Simulation summary

crystal  system  method  Se effective coordination number  mean bond length at Se sites [Å]
rock salt Zn0.67Mg0.33O with Se on 4.17% of the anion sites  zero external stress, random alloy modelled by one Zn32Mg16O46Se2 SQS  r²SCAN+rVV10  6.0  2.373